La5Si2As (I4/mcm) by DFT-r2SCAN → log moment slope with log volume 1.47, hydrostatic bulk modulus 52.3 GPa
Cs2Li2ZnF6 (R-3m, no. 166) by DFT-r2SCAN → hole mass (in the ab plane) 20 m_e, hole mass (along c) 15 m_e
Bi3InTe4 (I4/mmm, no. 139) by r2SCAN+rVV10 → resistivity times mean free path along worst axis 16.7 ×10⁻¹⁶ Ω m²
BaCaGa4O8 (Imm2, no. 44) by GW (G0W0 from r2SCAN) → computed least direct gap 5.81 eV, quasiparticle weight at valence top 0.78, quasiparticle weight at conduction bottom 0.84, computed band gap with spin-orbit coupling 5.81 eV, computed least direct gap with spin-orbit coupling 5.81 eV
Ba5TeSe4 (Immm, no. 71) by r2SCAN+rVV10 shifted to the HSE06 gap → refractive index at long wavelengths 2.23, electronic permittivity 4.95, refractive index at 589 nm 2.38, birefringence at long wavelengths 0.003, birefringence at 589 nm 0.006, onset of direct absorption at 1 per μm 2.76 eV
Ca3Fe2Ge3O12 (Ia-3d, no. 230) by r2SCAN+U → Neel temperature 11 K, mean field temperature 21 K, Curie Weiss temperature -43 K, magnon bandwidth 2.9 meV, fastest magnon speed 1.2 km/s; vs experiment: Néel temperature 12.6 K (garnet, Mössbauer spectroscopy)
ZrAuGe2 (I4/mmm) by DFT-r2SCAN → elastic constant (C11) 195 GPa, elastic constant (C12) 111 GPa, elastic constant (C13) 88.2 GPa, elastic constant (C33) 158 GPa, elastic constant (C44) 53.4 GPa, elastic constant (C66) 83.8 GPa
EuZrP2 (R-3m, no. 166) by DFT-r2SCAN → volume 22 Å³/atom